[ωB97M-V/SMD//B3LYP-D4 with 12 explicit outer waters] the aqueous equilibrium [MnCl3(H2O)2]⁻ + Cl⁻ ⇌ [MnCl4]²⁻ + 2 H2O (remark: this method missed its lab check; the method's mean absolute error on like measurements is 1.8 log units): log10 of the association constant at 25 °C = -4.1, ΔrG° at 25 °C = 23.4 kJ/mol
[r2SCAN+rVV10] non-polar orthorhombic HfO2 (space group Pbcn), film constrained in plane to the (001) net of the polar phase, biaxially strained by 0%, in its own energetically favored orientation: mean atomic charge of Hf from Bader analysis = 2.75 e, mean atomic charge of O from Bader analysis = -1.37 e
[BEEF-vdW on rescaled rev-vdW-DF2 geometries] Si-terminated tetragonal WSi2(112) with In substituted for one first-layer Si atom (remark: the same calculation in rev-vdW-DF2 missed its lab check on pure metals): substitution energy of In for Si (In referenced to gas-phase InH3 minus 3/2 H2, Si to solid Si) = -2.20 eV, solute segregation energy (zero at the corresponding site 4.4 Å deep, negative where this site is more stable) = -2.78 eV
[r2SCAN] InGaZnO4 (amorphous, low density, 5.24 g/cm³), O atom (bonded to 1 In, 1 Ga and 1 Zn; 2.78 Å from the defect) at an O vacancy holding one H (charge +1; as H on metal; the missing O was bonded to 1 Ga and 2 Zn; nearest metals Ga at 1.6 Å, Zn at 2.0 Å, Zn at 2.1 Å, Zn at 3.4 Å and Ga at 3.6 Å) (remark: not checked against measurements; a learned potential made the glass; without the cell's charged background, about 0.2 eV higher per unit of positive charge; with the core hole its sign may differ): initial-state ΔBE(O 1s) vs. the O mean in the defect-free film = 0.06 eV, O 1s BE shift (initial state only, same atom, defective minus pristine) = 0.11 eV
[ωB97M-V//ωB97X-D3(BJ)] gaseous CuCp(PH3), name: (cyclopentadienyl)(phosphine)copper: C(2p) character of the hole left by vertical ionisation = 79 %, Cu(3d) character of the hole left by vertical ionisation = 16 %, root-mean-square (RMS) radius of the orbital from which the electron is removed in vertical ionization = 1.9 Å
[r2SCAN+rVV10] H-covered Si(001)-2×1, reaction Si3H8(g) + H* → SiH3* + Si2H6(g) (exchange with a surface group; the molecule's Si atom gives one of its own H atoms to the leaving group, and takes the surface's) at a surface Ge atom next to Si, 2.36 nm² cell (remark: not checked against measurements): binding energy before reaction (negative if bound) = -0.41 eV, net reaction energy including product desorption, from separated reactants to separated products = -0.35 eV, E(adsorbed products) − E(separated reactants), before desorption = -0.66 eV, desorption energy of the gaseous product = 0.31 eV
[r2SCAN+rVV10] Y,Ta co-doped antipolar orthorhombic Pbca Hf0.5Zr0.5O2 with 3.12% Y and 3.12% Ta on the cation sites, fully relaxed Hf15Zr15YTaO64 supercell, one special quasi-random structure: effective coordination number (ECN) of Ta = 6.7, d_mean(Ta), bond length = 2.051 Å, effective coordination number (ECN) of O = 3.4, d_mean(O), bond length = 2.138 Å
[harmonic transition-state theory on r2SCAN+rVV10//rev-vdW-DF2] MoCl5* dissociation to MoCl4* + Cl* on B/Mo(110) with 23.2 B atoms/nm², simulation cell of 1.12 nm² in the surface plane (remark: the same calculation in rev-vdW-DF2 missed its lab check on clean surfaces' barriers; the saddle is mainly another motion than the bond's breaking; further bonds break past the saddle): decadic logarithm of the forward rate coefficient in s⁻¹ at 200 °C = 9.2, decadic logarithm of the forward rate coefficient in s⁻¹ at 300 °C = 9.7, decadic logarithm of the forward rate coefficient in s⁻¹ at 400 °C = 10.1, log10 of the reactive uptake coefficient per gas-surface collision at T = 300 °C = 0.0
[B3LYP-D4/C-PCM] first intermediate in the aqueous cleavage of the Si-Si bond of SiH(OH)-SiH2 in the ring SiH(OH)(SiH2)4 (a cluster model of amorphous silicon) by F⁻, 3 further explicit waters, etchant at 1 mol/L, associative path; at this point: adduct: Si–Si distance to the leaving group = 2.356 Å, d(Si–F) of the new bond = 1.932 Å, entering group–reaction centre–leaving group bond angle = 83 degrees
[r2SCAN+rVV10] Hf(MeCp)2Me(OMe) adsorbed on amorphous Al2O3 with 7.2 OH per nm², undissociated, 0.45 molecules/nm² (remark: not checked against measurements; one small patch, and a learned potential made the glass; the surface is metastable, as it has a lower form; a bond of the surface opens): ΔE_ads (negative means binding) = -1.52 eV
[scalar-relativistic MP2] free pair of neutral copper and lead atoms, zero of energy at infinitely separated atoms, lowest electronic state obtained (remark: not checked against measurements; lacks spin-orbit coupling, which matters here): interaction potential at an internuclear distance of 1.6 Å = 11.41 eV, interaction potential at an internuclear distance of 1.8 Å = 3.181 eV, interaction potential at an internuclear distance of 2 Å = -0.216 eV, interaction potential at an internuclear distance of 2.2 Å = -1.489 eV
[ωB97M-V//ωB97X-D3(BJ)] the gas-phase dissociation 2-C5F8⁺ → CF3CFCCCF3 + F⁺, parent molecule: octafluoro-2-pentyne (remark: not checked against measurements): 0 K dissociation energy = 10.18 eV